Computed values

Q: What does HSE06 hybrid DFT give for the Au_Si defect in β-Si₃N₄ in P6₃/m, no. 176 (charge 0, spin 1/2, about C1 symmetry, nucleus: N with 3 Si at 1.78 to 1.81 Å, 3.15 Å from the atom with the most spin) (remark: the ground state is unsure)?
A: The principal component of A(¹⁴N) with the smallest absolute value is 2.55 MHz, the nitrogen-14 hyperfine interaction tensor eigenvalue with the middle absolute value is 2.58 MHz, the A(¹⁴N) principal value (largest in magnitude) is 6.47 MHz and the core spin-polarisation contribution to the ¹⁴N Fermi contact term is -1.15 MHz.

Q: What does HSE06 hybrid DFT give for the As_Al defect in wurtzite AlN (charge -1, spin 1/2, about Cs symmetry, nucleus: N with 3 Al at 1.82 to 1.83 Å, 2.49 Å from the atom with the most spin) (remark: this charge is never the stable one)?
A: The principal component of A(¹⁴N) with the smallest absolute value is 46.8 MHz, the nitrogen-14 hyperfine interaction tensor eigenvalue with the middle absolute value is 46.8 MHz, the A(¹⁴N) principal value (largest in magnitude) is 76.7 MHz and the core spin-polarisation contribution to the ¹⁴N Fermi contact term is -9.35 MHz.

Task: estimate the HSE06 hybrid DFT result for the v_N defect in wurtzite GaN in P6₃mc, no. 186 (charge +2, spin 1/2, about C3v symmetry, nucleus: N with 4 Ga at 1.89 to 1.98 Å, 1.89 Å from the atom with the most spin, mean of 6 alike) (remark: this charge is never the stable one).
Answer: principal component of A(¹⁴N) with the smallest absolute value 2.40 MHz, nitrogen-14 hyperfine interaction tensor eigenvalue with the middle absolute value 2.43 MHz, A(¹⁴N) principal value (largest in magnitude) 6.27 MHz and core spin-polarisation contribution to the ¹⁴N Fermi contact term -1.15 MHz

Task: estimate the HSE06 hybrid DFT result for the N_O defect in ordered Hf₀.₅Zr₀.₅O₂ in Pc, no. 7 (polar orthorhombic phase, Hf and Zr in alternate (001) planes, charge +2, spin 1/2, on the O site with 2 Hf and 1 Zr at a mean 2.11 Å, about C1 symmetry, nucleus: N with 1 O at 1.38 Å, 1 Hf at 2.10 Å and 1 Zr at 2.22 Å, part of the defect and with the most spin).
Answer: principal component of A(¹⁴N) with the smallest absolute value -8.91 MHz, nitrogen-14 hyperfine interaction tensor eigenvalue with the middle absolute value -11.2 MHz, A(¹⁴N) principal value (largest in magnitude) 107 MHz and core spin-polarisation contribution to the ¹⁴N Fermi contact term -39.1 MHz

Q: What does HSE06 hybrid DFT give for the N_O defect in rutile SnO₂ in P4₂/mnm, no. 136 (charge +3, spin 1, about C1 symmetry, nucleus: N with 1 O at 1.27 Å and 1 Sn at 2.22 Å, part of the defect and with the most spin) (remark: this charge is never the stable one)?
A: The principal component of A(¹⁴N) with the smallest absolute value is -7.42 MHz, the nitrogen-14 hyperfine interaction tensor eigenvalue with the middle absolute value is 39.4 MHz, the A(¹⁴N) principal value (largest in magnitude) is 55.7 MHz and the core spin-polarisation contribution to the ¹⁴N Fermi contact term is -35.1 MHz.

Task: estimate the HSE06 hybrid DFT result for N on O's site next to N on O's site in bixbyite In2O3 in Ia-3 (charge +1, spin 1/2, about C2 symmetry, nucleus: N with 1 N at 1.40 Å and 3 In at 2.22 to 2.30 Å, part of the defect and with the most spin, mean of 2 alike).
Answer: principal component of A(¹⁴N) with the smallest absolute value -3.84 MHz, nitrogen-14 hyperfine interaction tensor eigenvalue with the middle absolute value -5.93 MHz, A(¹⁴N) principal value (largest in magnitude) 63.8 MHz and core spin-polarisation contribution to the ¹⁴N Fermi contact term -23.3 MHz

Task: estimate the HSE06 hybrid DFT result for interstitial N in monoclinic HfO2 in P21/c (charge +2, spin 1/2, about C1 symmetry, nucleus: N with 2 O at 1.35 to 1.36 Å and 4 Hf at 2.40 to 2.93 Å, part of the defect and with the most spin).
Answer: principal component of A(¹⁴N) with the smallest absolute value 1.35 MHz, nitrogen-14 hyperfine interaction tensor eigenvalue with the middle absolute value 3.17 MHz, A(¹⁴N) principal value (largest in magnitude) 131 MHz and core spin-polarisation contribution to the ¹⁴N Fermi contact term -42.3 MHz

Task: estimate the HSE06 hybrid DFT result for the N_O defect in rocksalt MgO (charge 0, spin 1/2, about D3d symmetry, nucleus: N with 6 Mg at 2.13 to 2.14 Å, part of the defect and with the most spin).
Answer: principal component of A(¹⁴N) with the smallest absolute value -24.5 MHz, nitrogen-14 hyperfine interaction tensor eigenvalue with the middle absolute value -24.5 MHz, A(¹⁴N) principal value (largest in magnitude) 82.5 MHz and core spin-polarisation contribution to the ¹⁴N Fermi contact term -35.2 MHz

Task: estimate the HSE06 hybrid DFT result for N on O's site in θ-Al2O3 in C2/m (charge +2, spin 1/2, on the O site with 3 Al at a mean 1.83 Å, about C1 symmetry, nucleus: N with 1 O at 1.38 Å and 2 Al at 1.91 to 2.08 Å, part of the defect and with the most spin).
Answer: principal component of A(¹⁴N) with the smallest absolute value -6.61 MHz, nitrogen-14 hyperfine interaction tensor eigenvalue with the middle absolute value -8.23 MHz, A(¹⁴N) principal value (largest in magnitude) 105 MHz and core spin-polarisation contribution to the ¹⁴N Fermi contact term -36.9 MHz

Q: What does HSE06 hybrid DFT give for a vacancy of O next to a vacancy of Si in Si2N2O in Cmc21 (charge -1, spin 1/2, about C1 symmetry, nucleus: N with 2 Si at 1.63 Å, 3.05 Å from the atom with the most spin)?
A: The principal component of A(¹⁴N) with the smallest absolute value is 8.55 MHz, the nitrogen-14 hyperfine interaction tensor eigenvalue with the middle absolute value is 8.63 MHz, the A(¹⁴N) principal value (largest in magnitude) is 14.6 MHz and the core spin-polarisation contribution to the ¹⁴N Fermi contact term is -1.70 MHz.

Task: estimate the HSE06 hybrid DFT result for N on O's site next to interstitial Cu in alpha-quartz SiO2 in P3221 (charge -1, spin 1/2, about C1 symmetry, nucleus: N with 2 Si at 1.64 Å and 1 Cu at 1.90 Å, part of the defect, 1.9 Å from the atom with the most spin) (remark: this charge is never the stable one).
Answer: principal component of A(¹⁴N) with the smallest absolute value 11.2 MHz, nitrogen-14 hyperfine interaction tensor eigenvalue with the middle absolute value 11.3 MHz, A(¹⁴N) principal value (largest in magnitude) 16.3 MHz and core spin-polarisation contribution to the ¹⁴N Fermi contact term -1.23 MHz

Task: estimate the HSE06 hybrid DFT result for the C_B defect in hexagonal BN (at the measured lattice, charge 0, spin 1/2, about C3v symmetry, nucleus: N with 3 B at 1.44 to 1.45 Å, 2.89 Å from the atom with the most spin, mean of 3 alike).
Answer: principal component of A(¹⁴N) with the smallest absolute value -0.44 MHz, nitrogen-14 hyperfine interaction tensor eigenvalue with the middle absolute value -0.78 MHz, A(¹⁴N) principal value (largest in magnitude) 1.42 MHz and core spin-polarisation contribution to the ¹⁴N Fermi contact term -0.67 MHz